Simulation summary

[OFR2] tetragonal SrAuIn₂Ge (space group I4mm), +1% uniaxial strain along [110], other dimensions held: near-Fermi-level density of states (DOS, window half-width ≈ 0.2 eV) = 0.252 states/eV per atom, strain energy = 0.764 meV/atom, uniaxial stress σ (positive in tension) = 0.944 GPa
[r2SCAN+rVV10] rhombohedral NiTe (space group R3̄m): near-Fermi-level density of states (DOS, window half-width ≈ 0.2 eV) = 0.663 states/eV per atom, average Fermi velocity = 5.127 10⁵ m/s
[PBEsol+SOC] Cu5In (space group P-62m): near-Fermi-level density of states (DOS, window half-width ≈ 0.2 eV) = 0.295 states/eV per atom
[WC] cubic CuCoP (space group F4̄3m): near-Fermi-level density of states (DOS, window half-width ≈ 0.2 eV) = 0.803 states/eV per atom, average Fermi velocity = 4.497 10⁵ m/s
[MS2] Sc3PtRh2Ga3 (space group P-62m): near-Fermi-level density of states (DOS, window half-width ≈ 0.2 eV) = 0.664 states/eV per atom
[TM] tetragonal AgInSn₂ (space group P4/mmm), +6.75% shear strain between [100] and [001]: near-Fermi-level density of states (DOS, window half-width ≈ 0.2 eV) = 0.387 states/eV per atom, average Fermi velocity = 9.462 10⁵ m/s, shear stress component = 1.310 GPa
[optB88-vdW] tetragonal Hf₄Al (space group I4/m): near-Fermi-level density of states (DOS, window half-width ≈ 0.2 eV) = 1.210 states/eV per atom
[hybrid DFT (HSE06)] tetragonal ordered Ba₀.₅Ca₁.₅Zn (space group P4mm) (remark: doubtful): near-Fermi-level density of states (DOS, window half-width ≈ 0.2 eV) = 0.831 states/eV per atom
[hybrid DFT (HSE06)] tetragonal CuInSn (space group P4/nmm): near-Fermi-level density of states (DOS, window half-width ≈ 0.2 eV) = 0.335 states/eV per atom
[HISS] monoclinic CuAuBi₃ (space group P2₁/m) (remark: doubtful): near-Fermi-level density of states (DOS, window half-width ≈ 0.2 eV) = 0.361 states/eV per atom
[r2SCAN+SOC] rhombohedral Mg₄AuAg₂ (space group R3̄m): near-Fermi-level density of states (DOS, window half-width ≈ 0.2 eV) = 0.250 states/eV per atom
[OFR2] orthorhombic MnAu₂ (space group Immm): near-Fermi-level density of states (DOS, window half-width ≈ 0.2 eV) = 0.300 states/eV per atom, average Fermi velocity = 8.569 10⁵ m/s, spin polarization near E_F = -0.99 %, maximum atom-resolved spin moment = 3.926 μ_B [observed: MnAu2 (CaC2 type, I4/mmm): ordered moment = 3 μB (for Mn)]